{"compound": "Ru2Al3", "space_group": "No. 139", "system": "O atoms randomly occupying interstitial sites, defect-to-lattice-site ratio 12.0:100", "method": "DFT (PBEsol)", "remark": "a cell changed shape, which a film might not allow", "shortest O–O distance [angstrom]": 2.49, "smallest separation between any oxygen atom and its nearest ruthenium neighbour [angstrom]": 2.10, "smallest separation between any oxygen atom and its nearest aluminum neighbour [angstrom]": 1.76, "shortest Ru–Ru distance [angstrom]": 2.56, "smallest separation between any ruthenium atom and its nearest aluminum neighbour [angstrom]": 2.41, "shortest Al–Al distance [angstrom]": 2.63}
{"compound": "initially bare monoclinic HfO2(-111), after replacing 3.1 O per nm² by 2 Br each", "system": "reaction O(surface) + 2 HBr(g) → 2 Br(surface) + H2O(g), 1.31 nm² cell", "method": "r2SCAN+rVV10", "remark": "not checked against measurements", "cumulative average reaction energy up to this coverage, starting from zero [eV]": -1.86, "coverage-averaged reaction energy, 1.5 nm⁻² → this coverage [eV]": -1.35}
{"compound": "polar orthorhombic (Pca21) Hf0.5Zr0.5O2 with uncompensated vacancies on 3.12% of the O sites", "system": "(111) film at +2% biaxial strain, one quasi-random Hf16Zr16O62 cell", "method": "r2SCAN meta-GGA", "remark": "not checked against measurements", "tr(ε^S)/3 (static, relative)": 26.2, "static dielectric constant perpendicular to the film plane at constant strain": 24.5, "mean high-frequency relative permittivity": 5.26, "static dielectric constant along the long a axis at fixed strain": 22.1, "strain-clamped static dielectric constant ε_bb": 28.4, "static dielectric constant along the polar c axis at fixed strain": 28.0}
{"compound": "H-decorated O vacancy near the interface of amorphous SiO2 on amorphous InGaZnO4", "system": "distance from interface 1 into the amorphous InGaZnO4: 0.8 Å", "method": "HSE06 hybrid DFT", "remark": "one site in one model; shallow levels aren't counted; the passivant doesn't stay bonded at the defect; includes a wider rearrangement of the stack", "thermodynamically stable charge state for all Fermi levels in the gap of amorphous InGaZnO4 [e]": 3}